Computed values

We ran r²SCAN on Ni$_5$In$_2$ in Cccm (under biaxial strain of +3% in the (001) plane) and found that its mean density of states in a window of roughly ±0.4 eV centred on E$_F$ is 1.016 states/eV per atom, its strain-induced change in total energy is 18.47 meV atom⁻¹ and its average in-plane stress (tensile positive) is 7.015 GPa.

We ran GGA-PBEsol on Sc$_4$SiGe$_3$ in Cm and found that its softest optical mode frequency at q = 0 (negative if unstable) is 114.7 cm^-1.

We ran HSE06 on RhPdIn$_2$ in Fm$\bar{3}$m (remark: doubtful) and found that its mean density of states in a window of roughly ±0.4 eV centred on E$_F$ is 0.459 states/eV per atom.

We ran r²SCAN+SOC on BaAg2ZnSb in Imm2 and found that its calculated bandgap energy is 0.00 eV.

We ran rVV10 on the silver iridium chloride Ag2IrCl6 in #148 and found that its volume per atom is 22.8 Å3/atom.

We ran r²SCAN on Ta3NbMo2 in I4/mmm (I4/mmm order with 56% unlike pairs) and found that its formation energy from the elements is -0.12 eV atom⁻¹.

When Cu7Cd in Fm-3m is calculated with r²SCAN, the formation energy from the elements is 0.07 eV atom⁻¹.

When molybdenum trisulphide (MoS$_3$) in Pnma (under biaxial strain of +2.4% in the (001) plane) is calculated with HSE06, the calculated bandgap energy is 1.54 eV.